We ran r2SCAN+rVV10 on a top La atom (originally bonded to 9 F) carrying 2 py (py = pyridine) on LaF3(0001) (1.33 nm² cell) (remark: a state may be metastable) and found that its La Bader charge is 2.38 e, its net Bader charge of all ligands is 0.12 e, its Δz(La), outward positive is 0.16 Å, its length of the shortest bond between La and a surface atom is 2.38 Å and its residual coordination number of the La atom to the surface is 8.